{"formula": "GaN", "case": "Mg_{Ga} defect, charge 0, spin 1/2, about C1 symmetry, nucleus: Ga with 4 N at 1.91 to 1.96 Å, 1.91 Å from the atom with the most spin, mean of 2 alike, the higher in isotropic coupling's size of 2 such", "xc": "HSE06", "remark": "may not be the lowest state of this charge; the cell is far too small for this state; the isotropic part lacks core polarization", "gallium-69 contact hyperfine constant [MHz]": -36.6, "dipolar hyperfine coupling T(⁶⁹Ga) (A∥ = A_iso + 2T) [MHz]": 1.40}